PBE+D3(BJ) predicts that the P_S defect (site 2 of 2) in ordered MoS0.5Se1.5 [P3m1, no. 156] (1-in-6 replacement) has a lattice parameter a of 3.251 Å, a unit-cell parameter c of 24.89 Å, an average bond length at the dopant site (3 nearest neighbors) of 2.415 Å and a relative change in mean atomic volume of -0.524 %.